Calculations on KBiSe2 (R-3m) with r2SCAN with spin–orbit coupling yield a valence spin splitting of 0.00 meV, a valence spin splitting coefficient α of 0.00 eV Å, a conduction spin splitting of 0.00 meV and a conduction spin splitting coefficient α of 0.00 eV Å.

With r²SCAN, we obtain for Ni8Te (I4/mmm, No. 139) a nearest neighbours (Ni–Ni) of 2.41 Å and a nearest neighbours (Ni–Te) of 2.58 Å.

With r²SCAN, we obtain for Co3Ga (I4/mmm, No. 139) a log moment slope with log volume of 0.56 and a hydrostatic bulk modulus of 173 GPa.

Calculations on VS2 (R-3m, No. 166) with r2SCAN+rVV10 yield an absorption of a small sphere in water (400 to 700 nm) of 16 μm²/μm³ and an absorption of a small sphere in water (700 to 1350 nm) of 5.3 μm²/μm³.